Calculated properties

cubic Cr7Ge in No. 200 (-1% biaxial strain in the (001) plane) was studied in DFT-r2SCAN, where its volume per atom equals 11 A^3/atom.

tetragonal HfScIn in No. 129 was studied in rMS-RPBEl, where its volume per atom equals 24 A^3/atom.

orthorhombic aluminum niobate in No. 65 (-3% uniaxial strain along [100]) was studied in DFT-r2SCAN, where its volume per atom equals 10 A^3/atom.

cubic HfIrGa in No. 216 was studied in DFT-PBEsol, where its volume per atom equals 19 A^3/atom.

Within optB88-vdW, orthorhombic Ti3Ru in No. 71 is found to have a volume per atom of 16 A^3/atom.

tetragonal ScPt2Ag in No. 123 was studied in PET-OMat-S (machine-learned potential), where its volume per atom equals 17 A^3/atom.

GeTe2 in Pbcn was studied in HSE12+SOC, where its volume per atom equals 31 A^3/atom.

cubic WNi3 in No. 223 was studied in PET-OMAD-S (machine-learned potential), where its volume per atom equals 12 A^3/atom.

rhombohedral CdIn4As4S in No. 160 was studied in DFT-r2SCAN, where its volume per atom equals 28 A^3/atom.

InAl3P2As2 in P-4m2 was studied in DFT (LDA), where its volume per atom equals 22 A^3/atom.

Within DFT-HSE06, RuPt2CuAl2 in P-4m2 is found to have a volume per atom of 17 A^3/atom.

monoclinic CrAuSe4 in No. 10 was studied in DFT-r2SCAN, where its volume per atom equals 23 A^3/atom.